Simulation summary

PBE run on NbC in P63/mmc, (0001) surface, 6.7 Å film finished: avg. NN distance rNN = 2.120 Å, extent of the slab's atomic coordinates along the surface normal = 4.568 Å, minimum interatomic distance = 2.091 Å
PBEsol run on trigonal In3PAsSb(11-20) surface in P3m1, no. 156, slab thickness = 4.4 Å finished: avg. NN distance rNN = 2.576 Å, extent of the slab's atomic coordinates along the surface normal = 3.210 Å, minimum interatomic distance = 2.489 Å
r2SCAN run on ZrSi2-type HfGe2(001) surface, slab thickness = 7.5 Å finished: avg. NN distance rNN = 2.615 Å, extent of the slab's atomic coordinates along the surface normal = 5.835 Å, minimum interatomic distance = 2.503 Å
PBEsol run on trigonal CaMg2Bi2(0001) surface in P-3m1, no. 164, slab thickness = 22.8 Å finished: avg. NN distance rNN = 2.958 Å, extent of the slab's atomic coordinates along the surface normal = 20.32 Å, minimum interatomic distance = 2.810 Å
PBE run on MgZnSe2 in P3m1, (11-20) surface, 4.1 Å film finished: avg. NN distance rNN = 2.443 Å, extent of the slab's atomic coordinates along the surface normal = 2.548 Å, minimum interatomic distance = 2.397 Å
PBEsol run on W, film with its surfaces parallel to the (110) planes, about 13 Å thick, with silver in place of the outermost tungsten finished: avg. NN distance rNN = 2.708 Å, z_max − z_min of the atomic positions = 11.30 Å, nearest-neighbour distance from a substitution site to the rest of the slab = 2.829 Å
PBEsol run on orthorhombic ordered In0.5Ga0.5S(100) surface in Pmn21, no. 31, slab thickness = 5.7 Å (remark: doubtful) finished: avg. NN distance rNN = 2.298 Å, minimum interatomic distance = 2.153 Å
LDA run on rhombohedral CoPt(11-20) surface in R-3m, no. 166, slab thickness = 5.3 Å finished: avg. NN distance rNN = 2.444 Å, extent of the slab's atomic coordinates along the surface normal = 3.918 Å, minimum interatomic distance = 2.395 Å